DFT results

orthorhombic In$_{4}$GaN$_{5}$ (space group Cmc2$_{1}$)
functional: HSE
electron complexity factor (HSE06): 0.9
minimum eigenvalue of the electron effective mass tensor at the HSE06 level: 0.10 mₑ
maximum eigenvalue of the electron effective mass tensor at the HSE06 level: 0.11 mₑ
min[E$_{CB2}$(k) − E$_{CB1}$(k)] for k near the CBM (HSE06): 2.96 eV
assured electron complexity factor (HSE06): 0.9
assured electron DOS mass m$_{de}$ calculated with the HSE06 hybrid functional: 0.10 mₑ

cubic CaO (100)/rhombohedral SrNiF$_{6}$ (10$\bar{1}$0) heterojunction
functional: r²SCAN+rVV10 with HSE06 band edges
VBM of CaO relative to SrNiF$_{6}$: 2.50 eV
CBM of CaO relative to SrNiF$_{6}$: 3.98 eV

hexagonal BeO (11$\bar{2}$0) on a trigonal MgAl$_{2}$C$_{2}$ (10$\bar{1}$1) substrate
functional: r²SCAN+rVV10
work of separation W$_{sep}$: 1.19 J/m^2
minimum distance across the interface d$_{min}$: 1.81 Å
interface dipole Δ: 0.243 eV

Cmc21 BaZnF4(010) on P4mm PbTiO3(100)
functional: r²SCAN+rVV10
work of separation W$_{sep}$: 1.08 J/m^2
minimum distance across the interface d$_{min}$: 2.04 Å
interface dipole Δ: -0.134 eV

cubic LiCl (100)/cubic GaAs (100) heterojunction
functional: r²SCAN+rVV10 with HSE06 band edges
VBM of LiCl relative to GaAs: -3.64 eV
CBM of LiCl relative to GaAs: 2.94 eV

orthorhombic YB$_{2}$C$_{4}$ (space group Ibam)
functional: GGA-PBEsol
formation energy per atom: -0.25 eV per atom

tetragonal In$_{3}$ClF$_{2}$ (space group P4/nmm)
functional: r²SCAN+rVV10
mass per unit volume: 5.19 g/cc
E$_{hull}$ (compound itself excluded from the hull): 40 meV atom⁻¹
cohesive energy: 3.40 eV per atom

tetragonal BiOF (001) on an orthorhombic InGaN$_{2}$ (010) [wurtzite (10-10)] substrate
functional: r²SCAN+rVV10
work of separation W$_{sep}$: 0.934 J/m^2
minimum distance across the interface d$_{min}$: 1.97 Å
interface dipole Δ: -1.11 eV

P42/mnm TiO2(100) on C2/m Ga4GeO8(001)
functional: r²SCAN+rVV10
work of separation W$_{sep}$: 1.49 J/m^2
minimum distance across the interface d$_{min}$: 1.89 Å
interface dipole Δ: -0.650 eV

cubic BaNbO$_{3}$ (100) on a cubic Mo$_{3}$Ge (110) substrate, coincidence cell 2
functional: r²SCAN+rVV10
work of separation W$_{sep}$: 3.22 J/m^2
minimum distance across the interface d$_{min}$: 2.05 Å
contact potential: -1.44 eV

Fd-3m LaRu2(100) on F-43m ZnS(100), fit 2
functional: r²SCAN+rVV10
minimum distance across the interface d$_{min}$: 2.37 Å
interface dipole Δ: -3.58 eV

cubic Li$_{2}$S (111) on an orthorhombic Au$_{2}$O$_{3}$ (010) substrate
functional: r²SCAN+rVV10
work of separation W$_{sep}$: 1.96 J/m^2
minimum distance across the interface d$_{min}$: 1.80 Å
interface dipole Δ: -2.57 eV

DyNi4Si (dysprosium nickel silicide) (space group Cmmm)
functional: r²SCAN
mass per unit volume: 8.91 g/cc
E$_{hull}$ (compound itself excluded from the hull): -58 meV atom⁻¹
DOS at E$_{F}$: 0.58 per eV per atom

P21/m Pt6Si5(001) on P42/nmc ZrO2(101)
functional: r²SCAN+rVV10
minimum distance across the interface d$_{min}$: 1.70 Å
interface dipole Δ: 0.783 eV

trigonal ZrGe$_{2}$N$_{4}$ (space group P$\bar{3}$m1)
functional: r²SCAN
volume: 12.2 Å³/atom

trigonal Ag$_{2}$F (01$\bar{1}$1) deposited on monoclinic SrBi$_{2}$O$_{4}$ (100)
functional: r²SCAN+rVV10 with HSE06 band edges
remark: this method failed a lab check: a barrier's change between two metals on one substrate
Φ$_{Bn}$: 1.87 eV
Φ$_{Bp}$: 1.66 eV

cubic Au (100) deposited on cubic HgF$_{2}$ (100), coincidence cell 4
functional: r²SCAN+rVV10 with HSE06 band edges
remark: this method failed a lab check: a barrier's change between two metals on one substrate
Φ$_{Bn}$: 0.327 eV
Φ$_{Bp}$: 2.16 eV

cubic RbCl (110) on a tetragonal HgCdTe$_{2}$ (100) [zincblende (110)] substrate, coincidence cell 2
functional: r²SCAN+rVV10
work of separation W$_{sep}$: 0.456 J/m^2
minimum distance across the interface d$_{min}$: 2.70 Å
interface dipole Δ: -1.51 eV

TiN/InGaP$_{2}$ (001) stack
functional: r²SCAN
interfacial energy γ: 1.56 J/m^2

Pnma CaTiO3(100) on F-43m SiC(110)
functional: r²SCAN+rVV10 with HSE06 band edges
VBM of CaTiO$_{3}$ relative to SiC: -2.71 eV
CBM of CaTiO$_{3}$ relative to SiC: -1.01 eV

MgSe$_{0.75}$Te$_{0.25}$/MgTe heterostructure grown on Zn$_{0.625}$Cd$_{0.375}$Te(001)
functional: HSE06 + spin-orbit coupling
CBM of MgTe relative to MgSe$_{0.75}$Te$_{0.25}$: 0.633 eV
VBM of MgSe$_{0.75}$Te$_{0.25}$ relative to MgTe: -0.404 eV
calculated energy gap of MgSe$_{0.75}$Te$_{0.25}$: 2.79 eV
calculated energy gap of MgTe: 3.02 eV

Ge/GaAs$_{0.5}$Sb$_{0.5}$ heterostructure grown on In$_{0.1875}$Al$_{0.25}$Ga$_{0.5625}$As(110)
functional: HSE06 + spin-orbit coupling
VBM of Ge relative to GaAs$_{0.5}$Sb$_{0.5}$: 0.0795 eV
calculated energy gap of Ge: 0.433 eV
calculated energy gap of GaAs$_{0.5}$Sb$_{0.5}$: 0.841 eV

I41/a SrAu2O4(100) on R-3m LiRhO2(0001)
functional: r²SCAN+rVV10 with HSE06 band edges
VBM of SrAu$_{2}$O$_{4}$ relative to LiRhO$_{2}$: -0.399 eV
CBM of SrAu$_{2}$O$_{4}$ relative to LiRhO$_{2}$: -0.653 eV

cubic HfO$_{2}$ (110)/rhombohedral GeTe (11$\bar{2}$0) heterojunction
functional: r²SCAN+rVV10 with HSE06 band edges
VBM of HfO$_{2}$ relative to GeTe: -4.56 eV
CBM of HfO$_{2}$ relative to GeTe: 0.165 eV